Simulation summary

monoclinic Ge4SSe3 (Pm, #6), at 3 GPa by LDA => CBM effective mass 0.17 m_0
tetragonal NaPAsI (P4mm, #99) by r2SCAN+rVV10 => CBM effective mass 0.29 m_0